Sc₂Se₃ (P-3m1, #164) by LDA => reciprocal of the direction-averaged inverse hole effective mass 0.637 m_0
Rb3OI (Pm-3m) by LDA => reciprocal of the direction-averaged inverse hole effective mass 0.879 m_0, Voigt–Reuss–Hill shear modulus 13.73 GPa, Young's modulus E in the Hill approximation 34.27 GPa, elastic stiffness c11 48.55 GPa, elastic stiffness c12 9.73 GPa
YK₂SbTe₄ (P2/m, #10) by HLE17 (remark: doubtful) => reciprocal of the direction-averaged inverse hole effective mass 0.686 m_0
Ga₄ZnAs₄S (R3m, #160) by GAM (remark: doubtful: the gap is so narrow that the bands may be inverted) => reciprocal of the direction-averaged inverse hole effective mass 0.062 m_0
AlInCaS₄ (Cmcm, #63) by LDA (remark: doubtful) => reciprocal of the direction-averaged inverse hole effective mass 1.368 m_0
In₃AlZn₂O₈ (R-3m, #166) by r²SCAN (remark: doubtful) => reciprocal of the direction-averaged inverse hole effective mass 1.447 m_0
TlTaF6 (R-3) by rev-vdW-DF2 (remark: doubtful) => reciprocal of the direction-averaged inverse hole effective mass 0.935 m_0
SnCdAg₂S₂Se₂ (C2, #5) by r2SCAN+D3(BJ) => reciprocal of the direction-averaged inverse hole effective mass 0.224 m_0
Ir₄As₄Se₃S (R3, #146) by optB88-vdW => reciprocal of the direction-averaged inverse hole effective mass 0.485 m_0
MgPbBaO₂Br₂ (Cm, #8) by PBEsol => reciprocal of the direction-averaged inverse hole effective mass 1.819 m_0, Voigt–Reuss–Hill shear modulus 18.21 GPa, Young's modulus E in the Hill approximation 46.64 GPa, Poisson's ratio (Hill) 0.281, aggregate compressional wave velocity V_P 3.192 km s⁻¹
Rb3AuBr2 (Immm) by r²SCAN => reciprocal of the direction-averaged inverse hole effective mass 2.063 m_0
Tl2CdZnF6 (Fm-3m) by HLE17 (remark: doubtful) => reciprocal of the direction-averaged inverse hole effective mass 2.647 m_0
WScBaNaO₆ (F-43m, #216) by HSE06 (remark: doubtful) => reciprocal of the direction-averaged inverse hole effective mass 1.510 m_0
CsIrO2 (P-3m1) by AK13 (remark: doubtful) => reciprocal of the direction-averaged inverse hole effective mass 1.647 m_0
Zn₂Cd₂SnTe₅ (R3m, #160) by PBEsol => reciprocal of the direction-averaged inverse hole effective mass 0.484 m_0
Zn₅SeTe₄ (I-4, #82) by LDA => reciprocal of the direction-averaged inverse hole effective mass 0.175 m_0
CsSnP (R3m) by r²SCAN => reciprocal of the direction-averaged inverse hole effective mass 0.429 m_0
Pb6S3Se2Te (C2/m) by PBEsol (remark: doubtful: the gap is so narrow that the bands may be inverted) => reciprocal of the direction-averaged inverse hole effective mass 0.102 m_0
Cs3Bi3Te2SSe3 (Cm) by HISS (remark: doubtful) => reciprocal of the direction-averaged inverse hole effective mass 1.082 m_0
IrLiSe₂ (P-3m1, #164) by GAM => reciprocal of the direction-averaged inverse hole effective mass 0.899 m_0, Voigt–Reuss–Hill shear modulus 31.28 GPa, Young's modulus E in the Hill approximation 78.72 GPa, elastic stiffness c11 143.5 GPa, elastic stiffness c12 41.22 GPa
ZrCaO₃ (R3c, #161) by SG4 => reciprocal of the direction-averaged inverse hole effective mass 2.116 m_0
Al₅InP₆ (R3, #146) by v2-sregTM => reciprocal of the direction-averaged inverse hole effective mass 0.440 m_0
Ba2SnO4 (Pbam) by r2SCAN+D3(BJ) => reciprocal of the direction-averaged inverse hole effective mass 1.727 m_0
Cu₂RbSc₃O₆ (C2/m, #12) by PBEsol (remark: doubtful: it relaxed to a cell whose proportions differ from the given one's by over 8%) => reciprocal of the direction-averaged inverse hole effective mass 2.075 m_0, maximum zone-centre phonon frequency ω_max of the modelled cell 661.8 1/cm, median optical excitation energy 6.359 eV, formation energy referenced to the R-3m phases of ScCuO₂ and ScRbO₂ 131.2 meV per atom
Li₇O₂I₃ (I4/mmm, #139) by vdW-DF3-opt1 => reciprocal of the direction-averaged inverse hole effective mass 2.183 m_0
Sn₂Hf₃S₅Se₅ (P3m1, #156) by r2SCAN+D3(BJ) => reciprocal of the direction-averaged inverse hole effective mass 0.290 m_0
SrZrAs2O8 (C2/m) by PBEsol (remark: doubtful) => reciprocal of the direction-averaged inverse hole effective mass 4.242 m_0
SnCaN₂ (P4/nmm, #129) by WC (remark: doubtful) => reciprocal of the direction-averaged inverse hole effective mass 0.640 m_0
GaAl2As3 (P31m) by r²SCAN => reciprocal of the direction-averaged inverse hole effective mass 0.263 m_0
Ge₃Si₇ (I-4m2, #119) by r²SCAN => reciprocal of the direction-averaged inverse hole effective mass 0.191 m_0
Al₆Os₂FeTi₂Hf (Imm2, #44) by LAK (remark: doubtful) => reciprocal of the direction-averaged inverse hole effective mass 0.653 m_0
BiRuTiLi (F-43m, #216) by LDA => reciprocal of the direction-averaged inverse hole effective mass 0.748 m_0